With optB88-vdW//r2SCAN+rVV10, we obtain for the reaction MoOF4 → MoOF3* + F* on amorphous HfO2 with 6.7 OH per 100 Å² of surface (1.19 nm² supercell) (remark: r2SCAN+rVV10 missed its lab check on barriers; a higher saddle may lie on the way; includes a rearrangement of the surface; one patch of a glass that a learned potential made; other bonds change too; the adsorbed molecule has a nearly broken bond) an Ea from the adsorbed state of 0.87 eV.
Calculations on polar orthorhombic (Pca21) HfO2 with In on 6.25% of the cation sites and compensating vacancies on 1.56% of the O sites (Hf30In2O63 SQS (one configuration), (001) film, in-plane strain -2% biaxial, single domain, long axis labelled 1, polarization axis labelled 3 with its sense taken from the fluorite parent) with DFT (PBEsol) (remark: not checked against measurements) yield an elastic tensor component C11 of 436 GPa, an elastic tensor component C22 of 396 GPa, an elastic tensor component C33 of 419 GPa, an elastic tensor component C23 of 152 GPa, an elastic tensor component C13 of 144 GPa and an elastic tensor component C12 of 196 GPa.
With HSE06 hybrid DFT, we obtain for a Si dangling bond with three Si back-bonds in the near-interface region of Si(001) covered by Si2N2O (1.0 Å into the Si from interface 2, total charge +1, reaction: Si-H + H in a bond of the channel → bare Si + H2) (remark: one path at one site in one model; the H2 is bound to the site; this method missed its lab check) an E(TS) w.r.t. isolated neutral DB + gas-phase H2 + hole at E_VBM(Si) of 0.48 eV and a product-state energy referenced to the neutral dangling bond alone, gaseous H2 and a hole at the valence band edge of Si of 0.18 eV.
With ωB97M-V/SMD//B3LYP-D4 with 12 explicit outer waters, we obtain for the formation of neutral [VO(OH)3] from [VO2(H2O)4]⁺ in aqueous solution with release of H⁺ and 2 H2O (remark: this method missed its lab check; the method's mean absolute error on like measurements is 1.6 log units) an acid ionization constant (pK_a) at 25 °C of 1.1 and a standard Gibbs free energy of reaction at 25 °C of 6.1 kJ mol⁻¹.
Calculations on SiHI2(ads) → SiI2(ads) + H(ads) on the Cu(111) surface with harmonic transition-state theory on optB88-vdW//rev-vdW-DF2 (remark: the same calculation in rev-vdW-DF2 missed its lab check on barriers; only an estimate, as no saddle converged; a reactant or product has no intact minimum) yield a log10(k_rev/s⁻¹) at 300 °C, per site at unit coverages of 13.1.
With r2SCAN+rVV10, we obtain for polar orthorhombic (Pca21) Hf0.5Zr0.5O2 with Mg on 3.12% of the cation sites and compensating vacancies on 1.56% of the O sites (Zr16Hf15MgO63 SQS (one configuration), (001) film, in-plane strain +1% biaxial, single domain, long axis labelled 1, polarization axis labelled 3 with its sense taken from the fluorite parent) (remark: not checked against measurements) an elastic tensor component C44 of 84 GPa, an elastic tensor component C55 of 77 GPa and an elastic tensor component C66 of 112 GPa.
With binary-encounter-Bethe (BEB) theory on Hartree-Fock orbitals with an ωB97M-V threshold, we obtain for gaseous IrCl4 (name: iridium tetrachloride) (remark: not checked against measurements; Hartree-Fock's electronic state may differ from DFT's) a total electron impact ionisation cross-section at 100 eV of 15.3 Å², a total electron impact ionisation cross-section at 200 eV of 12.2 Å², a total electron impact ionisation cross-section at 500 eV of 7.16 Å² and a total electron impact ionisation cross-section at 1000 eV of 4.34 Å².
Calculations on the initial uptake of tricarbonyl(trimethylenemethane)ruthenium after the inhibitor 1,3-dimethylimidazol-2-ylidene (100 Pa; a layer with a one-molecule gap in each cell wherever it stays, which leaves SiO2 with none) on clean Ru(0001) vs. amorphous SiO2 with 4.1 OH/nm² (precursor pressure of 10 Pa) with transition-state theory on optB88-vdW//r2SCAN+rVV10 (no better than guessing on published processes) (remark: r2SCAN+rVV10 missed its lab check on sticking probabilities; first steps on ideal surfaces, not a film's selectivity; one patch of a glass that a learned potential made; the limits are for a further step that takes 1 s or no time; the reference surface relaxed to a lower form; the slab has a lower form; this approach missed its lab check on selectivity; uptake on Ru(0001) is rough; uptake on SiO2 may be too high) yield a lower bound on log10 of the ratio of uptake rates, Ru(0001) to SiO2, at 250 °C of -2.5, a lower bound on log10 of the ratio of uptake rates, Ru(0001) to SiO2, at 350 °C of -2.0, an upper limit of the log10 uptake-rate ratio Ru(0001)/SiO2 at 250 °C of -0.2 and an upper limit of the log10 uptake-rate ratio Ru(0001)/SiO2 at 350 °C of 1.9.
With r2SCAN meta-GGA, we obtain for an isolated [100] wire in vacuum, 1.15 nm in diameter, of RhSi (P213) (38 atoms per unit cell, composition Rh19Si19) an average bond length change upon relaxation from the ideal cut of -1.1 % and a maximum internuclear distance across the wire of 10.8 Å.
Calculations on the isolated neutral Be–Ar diatomic system (lowest electronic state found, unrestricted calculation) with scalar-relativistic r2SCAN yield a S² expectation value at an internuclear distance of 0.3 Å of 2.00, a S² expectation value at an internuclear distance of 0.35 Å of 2.00, a S² expectation value at an internuclear distance of 0.4 Å of 2.00, a S² expectation value at an internuclear distance of 0.45 Å of 2.00, a S² expectation value at an internuclear distance of 0.5 Å of 2.00 and a S² expectation value at an internuclear distance of 0.6 Å of 2.01.
With RPBE//r2SCAN+rVV10, we obtain for the reaction GaH(g) + NH2* → NH(GaH2)* (insertion in a surface bond) at a surface Al atom on otherwise H-covered AlN(0001) (H on three top atoms in four, a neighbouring Al bears H, 1.00 nm² cell) (remark: not checked against measurements; a lower path may exist; the surface rearranged as it relaxed) an activation barrier from the adsorbed state of 2.83 eV, a relative energy of the transition state (zero = separated reactants) of 0.84 eV and a reverse barrier of 2.19 eV.
With r2SCAN-D4//ωB97X-D3(BJ), we obtain for MoF5⁻ formation through loss of neutral SiH3 in DEA to gaseous Mo(SiH3)F5 (remark: not checked against measurements) a 0 K thermochemical threshold energy of -1.84 eV.
With HSE06 hybrid DFT, we obtain for an indium substitutional on cadmium in zinc-blende CdS (F-43m) a distance between In and its nearest neighbor S in the +1 charge state of 2.50 Å and an indium displacement from the lattice site in the +1 charge state of 0.00 Å.
With r2SCAN-D4//ωB97X-D3(BJ), we obtain for the gas-phase ion-pair formation e⁻ + GeH3(NHtBu) → GeH2(NHtBu)⁺ + H⁻ + e⁻ (remark: not checked against measurements) a 0 K thermochemical threshold energy of 9.02 eV.
With r2SCAN meta-GGA, we obtain for Au substituting for Si at the Σ5 (310)[001] symmetric tilt grain boundary in diamond-cubic Si (substituting for Si 1.9 Å from the boundary plane, charge 0, one solute atom per 0.94 nm²) (remark: not checked against measurements) an impurity segregation energy with respect to the substitutional position in bulk Si (negative = attractive) of -0.65 eV.
Calculations on the reaction BuSH → SBu* + H* (by S-H scission; BuSH = butanethiol) on bare Pnma-NiSi(010) (b < a, c) (1.13 nm² supercell) with RPBE//r2SCAN+rVV10 (remark: not checked against measurements; the slab has a lower form) yield a reaction energy from the separated reactants to the adsorbed products of -1.09 eV.
Calculations on Hf on Al's site in α-Al2O3 (R-3c) with DD-RSH-CAM (remark: this method missed its lab check on levels) yield a ZPL position for hole capture by a center of charge 0 of 8.05 eV, a relaxation energy E_rel (hole capture, initial charge 0) of 1.15 eV, a ⟨ħω⟩ (h⁺ capture, initial q = 0) of 94 meV, a lower bound to the Huang-Rhys S factor for hole capture at a centre in charge state 0 of 12.2, a classical activation energy for non-radiative capture of a hole by the defect with charge 0 of 10.31 eV and an emission maximum assuming radiative hole capture by a center of charge 0 of 6.90 eV.
Calculations on interstitial H in amorphous InGaZnO4 (cooled at 3 K/ps) (charge -1, as a hydroxyl whose O is bonded to Ga at 1.91 Å, In at 2.31 Å, with the next O 2.33 Å from H) with r2SCAN meta-GGA (remark: a learned potential made the glass; this method's wavenumbers just missed their lab check) yield an ω(O-H), harmonic stretch of 3720 cm^-1, an interatomic distance of the O–H bond of 0.967 Å and a Bader net charge on hydrogen of 0.56 e.
Calculations on W (Im-3m) (under a constant hydrostatic pressure of 8 GPa, in tension along [111], other stresses relaxed, stress and strain counted from the hydrostatic state) with r2SCAN meta-GGA yield a deformation enthalpy at 15% elongation of 300.8 meV atom⁻¹, a deformation enthalpy at 17.5% elongation of 387.1 meV atom⁻¹, a deformation enthalpy at 20% elongation of 479.8 meV atom⁻¹, a deformation enthalpy at 22.5% elongation of 577.5 meV atom⁻¹, a deformation enthalpy at 25% elongation of 678.0 meV atom⁻¹ and a deformation enthalpy at 27.5% elongation of 777.7 meV atom⁻¹.
With harmonic transition-state theory on optB88-vdW//rev-vdW-DF2, we obtain for the reaction MoF4* → MoF3* + F* on Si-terminated tetragonal MoSi2(112) (remark: the same calculation in rev-vdW-DF2 missed its lab check on barriers; the saddle is mainly another motion than the bond's breaking) a log10 k_fwd (s⁻¹) at 200 °C of 11.3, a log10 k_fwd (s⁻¹) at 300 °C of 11.5, a log10 k_fwd (s⁻¹) at 400 °C of 11.6 and a log10(k_rev/s⁻¹) at 300 °C, per site at unit coverages of 3.2.
Calculations on hydrogen at the Σ9 (221)[1-10] symmetric tilt grain boundary in bcc molybdenum (one impurity atom per 0.89 nm²) with r2SCAN meta-GGA (remark: only its sign was checked against measurements) yield a Δ(2γ_int) per solute atom in the Rice-Wang model, solute at its most stable site on either fracture surface (negative = embrittling) of -0.55 eV and a change in the Griffith work of interfacial separation due to the solute (most stable site on either fracture surface) of -0.10 J/m².
Calculations on ε-Au3In (top-surface normal (110), J in the surface plane, J ⊥ [001], single crystal, p = 0, b > a setting) with r2SCAN + a Boltzmann size-effect model (remark: not checked against measurements; its bulk resistivity comes from a calculation that missed its lab check) yield a square-wire resistivity at 295 K and 5 nm linewidth of 28.0 μΩ cm, a square-wire resistivity at 295 K and 10 nm linewidth of 19.3 μΩ cm and a square-wire resistivity at 295 K and 20 nm linewidth of 15.0 μΩ cm.
Calculations on an H atom in an interstitial position near the boundary between monoclinic ZrO2(001) and amorphous SiO2 (distance to interface 1 = 6.3 Å, in a-SiO2, CN(O) = 1 at q = +1, CN(Si) = 1 at q = -1) with TASK (remark: one site in one model; shallow levels aren't counted; its depth differs with its charge) yield a stable charge state with the Fermi level at the VBM of monoclinic ZrO2 of 1 e and an equilibrium charge state q for EF at the monoclinic ZrO2 CBM of -1 e.
With scalar-relativistic MP2, we obtain for the isolated neutral Kr–Ir diatomic system (energies in the center-of-mass system, collision at zero impact parameter, lowest state found) (remark: not checked against measurements; lacks spin-orbit coupling, which matters here) a minimum interatomic separation R_min in a collision at 1 eV of 2.100 Å, a minimum interatomic separation R_min in a collision at 3 eV of 1.917 Å, a minimum interatomic separation R_min in a collision at 10 eV of 1.681 Å, a minimum interatomic separation R_min in a collision at 30 eV of 1.444 Å and a minimum interatomic separation R_min in a collision at 100 eV of 1.177 Å.